DFT-r2SCAN predicts that Sc4RhAu2Zn [R-3m] has a G-modulus of 38.1 GPa, a Young's modulus of 103 GPa, a negative ratio of transverse to axial strain of 0.35, a density of 8.33 g/cm³, a bulk modulus of 112 GPa and a Ranganathan–Ostoja-Starzewski anisotropy index of 0.65.
DFT-r2SCAN gives Zr3Pd3In2Al [Amm2] a G-modulus of 58.9 GPa, a Young's modulus of 154 GPa, a negative ratio of transverse to axial strain of 0.31, a density of 8.30 g/cm³, a bulk modulus of 135 GPa and a Ranganathan–Ostoja-Starzewski anisotropy index of 0.87.
r2SCAN+U predicts that O3-sodium cobalt oxide [R-3m] has a G-modulus of 107 GPa, a Young's modulus of 262 GPa, a negative ratio of transverse to axial strain of 0.23, a density of 5.08 g/cm³, a bulk modulus of 156 GPa and a Ranganathan–Ostoja-Starzewski anisotropy index of 0.61.
DFT-r2SCAN gives MnCoSi2 [P4/mmm] a G-modulus of 127 GPa, a Young's modulus of 327 GPa, a negative ratio of transverse to axial strain of 0.28, a density of 6.82 g/cm³, a bulk modulus of 253 GPa and a Ranganathan–Ostoja-Starzewski anisotropy index of 0.17.
r2SCAN+rVV10 predicts that Ag2CdSnSe4 [I-42m] has a G-modulus of 11.3 GPa, a Young's modulus of 31.6 GPa, a negative ratio of transverse to axial strain of 0.40, a density of 5.75 g/cm³, a bulk modulus of 52.8 GPa and a Ranganathan–Ostoja-Starzewski anisotropy index of 1.1. Experiment gives Ag2CdSnSe4 (orthorhombic, Cmc21) a density of 5.821 g/cm³ (X-ray density).
DFT-r2SCAN gives La4NiPd3 [Pmm2] a G-modulus of 17.2 GPa, a Young's modulus of 47.7 GPa, a negative ratio of transverse to axial strain of 0.38, a density of 7.78 g/cm³, a bulk modulus of 67.7 GPa and a Ranganathan–Ostoja-Starzewski anisotropy index of 0.74.
DFT-r2SCAN gives Sc2CO [R-3m] a G-modulus of 128 GPa, a Young's modulus of 308 GPa, a negative ratio of transverse to axial strain of 0.20, a density of 4.09 g/cm³, a bulk modulus of 173 GPa and a Ranganathan–Ostoja-Starzewski anisotropy index of 0.11.
DFT-r2SCAN gives GaSnO2 [R-3m] a G-modulus of 61.9 GPa, a Young's modulus of 163 GPa, a negative ratio of transverse to axial strain of 0.31, a density of 6.90 g/cm³, a bulk modulus of 146 GPa and a Ranganathan–Ostoja-Starzewski anisotropy index of 2.0.